| crystal | system | method | remark | log10 θ_mol,eq (fractional, non-reactive) at 250 °C |
|---|---|---|---|---|
| SiOCH, modeled as methylated amorphous SiO2 with 2.8 Si-CH3 and 1.4 OH per nm² | HfI4 adsorbed, in-plane cell area 1.45 nm², pressure of the gas 10 Pa | transition-state theory on rev-vdW-DF2//r2SCAN+rVV10 | not checked against measurements; one patch of a glass that a learned potential made; the slab may have a lower form | -7.8 |